compound  system  functional  remark  result
6-atom Sn cluster on the hydroxylated α-Al2O3(0001) surface (bridging OH density 15.3 nm⁻²)  lowest-energy isomer identified, without surface reaction  DFT (PBEsol)  the same calculation in r2SCAN+rVV10 missed its lab check; the program warned about an electronic state  binding energy per atom against free atoms (positive if bound) 3.00 eV
4-atom Rh cluster adsorbed on Si(111) whose top Si atoms each carry one CH3  lowest-energy isomer identified, without surface reaction  HSE06+D3(BJ)//r2SCAN+rVV10  the same calculation in r2SCAN+rVV10 missed its lab check; rests on an intact structure that is metastable against reacting with the surface  binding energy per atom against free atoms (positive if bound) 2.14 eV; energy to split into adsorbed clusters of 2 and 2 atoms 1.22 eV
2-atom Rh nucleus on a substrate-free MoS2 monolayer with one S vacancy for every 16 top S sites  lowest-energy isomer identified, without surface reaction  HSE06+D3(BJ)//r2SCAN+rVV10  the same calculation in r2SCAN+rVV10 missed its lab check  binding energy per atom against free atoms (positive if bound) 3.80 eV
2-atom Mo cluster on chlorinated monoclinic HfO2(-111), with 2.3 terminal Cl and 6.9 bridging Cl per nm²  lowest-energy configuration found, surface reaction allowed  HSE06+D3(BJ)//r2SCAN+rVV10  the same calculation in r2SCAN+rVV10 missed its lab check; may include a change of the surface itself; it reacts with the surface, and a lower structure may well be missing  binding energy per atom against free atoms (positive if bound) 2.84 eV